{"compound": "Ge in place of one Mo atom 2.4 Å below the Si-terminated hexagonal MoSi2(10-11) surface", "method": "r²SCAN+rVV10 on rescaled rev-vdW-DF2 geometries", "remark": "the same calculation in rev-vdW-DF2 missed its lab check on pure metals; metastable, as a structure with a displaced host atom lies over 1 eV lower", "E_f(Ge_Mo) with respect to solid Ge and Mo [eV]": 4.06, "segregation energy ΔE_seg referenced to a like site 4.6 Å beneath the surface (negative values favour this site) [eV]": -1.00}
{"compound": "Ge-doped stepped Ru(10-15) (one substitutional dopant in the top plane)", "method": "rev-vdW-DF2", "remark": "this method missed its lab check on pure metals", "E_f(Ge_Ru) with respect to solid Ge and Ru [eV]": -2.13, "segregation energy ΔE_seg referenced to a like site 3.9 Å beneath the surface (negative values favour this site) [eV]": -2.37}
{"compound": "O in place of one Si atom in the top plane of the Si-terminated CoSi2(111) surface", "system": "O relaxes off the site", "method": "rev-vdW-DF2", "remark": "this method missed its lab check on pure metals; the thin clean slab is slightly more stable with its upper planes slid", "energy to replace one silicon atom with oxygen, using gaseous H2O minus H2 as the source and solid silicon as the sink [eV]": 1.42}
{"compound": "NiSi(111) slab with one Zn atom substituted at the Ni site 4.0 Å below its Ni/Si-terminated surface", "system": "lattice constants ordered b < a < c", "method": "r²SCAN+rVV10 on rescaled rev-vdW-DF2 geometries", "remark": "the same calculation in rev-vdW-DF2 missed its lab check on pure metals", "substitution energy of Zn for Ni relative to solid Zn and ferromagnetic bulk Ni [eV]": 2.09}
{"compound": "Cu in place of one Mo atom 2.3 Å below the stepped Mo(321) surface", "method": "BEEF-vdW on rescaled rev-vdW-DF2 geometries", "remark": "the same calculation in rev-vdW-DF2 missed its lab check on pure metals", "E_f(Cu_Mo) with respect to solid Cu and Mo [eV]": 1.21, "segregation energy ΔE_seg referenced to a like site 4.0 Å beneath the surface (negative values favour this site) [eV]": 0.12}
{"compound": "F substituting for one Ti atom 4.5 Å beneath the Si-terminated (021) surface of C49-TiSi2", "system": "axes a < c < b, F relaxes off the site", "method": "r²SCAN+rVV10 on rescaled rev-vdW-DF2 geometries", "remark": "the same calculation in rev-vdW-DF2 missed its lab check on pure metals; the real surface would probably be partly covered by its own adatoms", "substitution energy ΔE_sub (F source: HF gas minus 0.5 H2, Ti sink: solid Ti) [eV]": 4.32}
{"compound": "single chlorine solute atom on a substitutional site 1.8 Å below the (100) surface of rhodium", "method": "rev-vdW-DF2", "remark": "this method missed its lab check on pure metals; metastable, as the impurity lies over 1 eV lower away from the site", "substitution energy ΔE_sub (Cl source: HCl gas minus 0.5 H2, Rh sink: solid Rh) [eV]": 3.55, "segregation energy ΔE_seg referenced to a like site 3.7 Å beneath the surface (negative values favour this site) [eV]": 0.18}